First-principles data

| Compound | System | Method | Remark | Ionization potential (IP) [eV] |
|---|---|---|---|---|
| GeSb2Se2Te2 | ultrathin sheet | rev-vdW-DF2 | doubtful | 4.80 |